First-principles data

Crystal; Symmetry; Case; Theory; Mean interatomic distance between lithium and its 4 nearest neighbouring atoms [Å]
Li₂GeSe₃; Cc; -; DFT (PBEsol); 2.556
LiCuSiS₃; P1; 2:2 superlattice; DFT (PBEsol); 2.375